With r²SCAN+rVV10//rev-vdW-DF2, we obtain for the surface reaction CH₃NC(CH₃)NCH₂* + O* ⟶ CH₃NC(CH₃)NCH* + OH* on the Ru(0001) slab (remark: the same calculation in rev-vdW-DF2 missed its lab check) an E_TS − E_IS, with the reactants adsorbed separately as the initial state of 1.61 eV.
Calculations on the surface reaction MoO₂(C₂H₅)F* + H* ⟶ MoO₂F* + C₂H₆* on the Mo(110) slab with RPBE//rev-vdW-DF2 (remark: the saddle is only one stage's, and another may be higher; DFT didn't follow the whole path) yield an E_TS − E_IS, with the reactants adsorbed separately as the initial state of 0.50 eV.